| Formula | Space group | System | Theory | Remark | Fermi contact hyperfine parameter a of ¹¹⁵In [MHz] | Axial hyperfine parameter b for indium-115 (with A∥ = a + 2b) [MHz] |
|---|---|---|---|---|---|---|
| bixbyite In2O3 | Ia-3, No. 206 | molybdenum dopant on an indium site (Mo_{In}), charge +2, spin 1/2, on the In site with 6 O at a mean 2.19 Å, about C2 symmetry, nucleus: In with 6 O at 2.14 to 2.42 Å, 3.43 Å from the atom with the most spin, mean of 2 alike | r2SCAN on HSE06 geometries | the isotropic part lacks core polarization | 73.4 | 0.93 |
| zinc-blende InP | F-43m, No. 216 | indium-on-phosphorus antisite defect (In_{P}), charge +2, spin 1, about C3v symmetry, nucleus: In with 4 In at 2.85 to 3.34 Å, part of the defect and with the most spin | r2SCAN on HSE06 geometries | the ground state is unsure; the isotropic part lacks core polarization; in a test radical the isotropic part was over 25% off the all-electron value | -337 | -82.2 |